| Formula | Functional | Remark | Result |
|---|---|---|---|
| Fm-3m Al(111) on Fd-3m MgAl2O4(111), fit 3 | r2SCAN+rVV10 | this method failed a lab check: work of separation | work of separation 2.58 J m⁻² |
| cubic HoTl(110) on top of tetragonal Ba₂HfS₄(001) | r2SCAN+rVV10 | this method failed a lab check: work of separation | work of separation 1.07 J m⁻² |
| hexagonal BN(0001) on top of α-Mg₃Sb₂(01-11), fit 3 | r2SCAN+rVV10 | - | work of separation 0.176 J m⁻²; minimum atom–atom distance between film and substrate 3.53 angstrom; interface dipole Δ -0.140 eV |
| cubic CoSi₂(110) on top of hexagonal AlN(11-20) | r2SCAN+rVV10 | this method failed a lab check: work of separation | work of separation 2.38 J m⁻² |
| pyrite-type RuSe₂(100) on top of cubic PbS(100) | r2SCAN+rVV10 | - | work of separation 1.05 J m⁻²; minimum atom–atom distance between film and substrate 2.47 angstrom; interface dipole Δ 1.02 eV |
| cubic TaIr₃(100) on top of trigonal TiTe₂(0001) | r2SCAN+rVV10 | - | work of separation 1.92 J m⁻²; minimum atom–atom distance between film and substrate 2.56 angstrom; V_CPD 0.182 eV |
| I-42d CuGaS2(110) on Pnma Ca2Ge(011) | r2SCAN+rVV10 | - | work of separation 1.37 J m⁻²; minimum atom–atom distance between film and substrate 2.39 angstrom; interface dipole Δ 1.86 eV |
| Pnma IrGe(001) on Pm-3m HoHg(100) | r2SCAN+rVV10 | - | work of separation 3.97 J m⁻²; minimum atom–atom distance between film and substrate 2.78 angstrom; V_CPD 1.34 eV |
| fcc Rh(100) on top of cubic KZnF₃(100) | r2SCAN+rVV10 | this method failed a lab check: work of separation | work of separation 1.05 J m⁻² |
| Fd-3m ZnCr2O4(111) on Pnma K2SO4(100) | r2SCAN+rVV10 | - | work of separation 1.07 J m⁻²; minimum atom–atom distance between film and substrate 2.09 angstrom; interface dipole Δ 2.18 eV |
| hexagonal V₂AlC(0001) on top of hexagonal NbN(10-10) | r2SCAN+rVV10 | - | work of separation 4.88 J m⁻²; minimum atom–atom distance between film and substrate 1.91 angstrom; V_CPD -0.718 eV |
| cubic YMg(110) on top of cubic CdTe(110) | r2SCAN+rVV10 | this method failed a lab check: work of separation | work of separation 1.56 J m⁻² |
| tetragonal Mo₂B(211) on top of cubic GeTe(100) | r2SCAN+rVV10 | this method failed a lab check: work of separation | work of separation 2.55 J m⁻² |
| YAlO₃(001) (orthorhombic perovskite structure) with a Sb(0001) overlayer | r2SCAN+rVV10 | this method failed a lab check: a work of adhesion's change between two substrates | work of separation 0.430 J m⁻²; W_adh (upper limit 2 × metal surface energy) 0.432 J m⁻² |
| trigonal ZrS₂(0001) on top of trigonal La₂O₂S(0001) | r2SCAN+rVV10 | - | work of separation 0.384 J m⁻²; minimum atom–atom distance between film and substrate 3.00 angstrom; interface dipole Δ 0.610 eV |
| orthorhombic Sr₃GeO(100) on top of cubic Ge(110) | r2SCAN+rVV10 | - | work of separation 1.75 J m⁻²; minimum atom–atom distance between film and substrate 2.35 angstrom; interface dipole Δ -2.51 eV |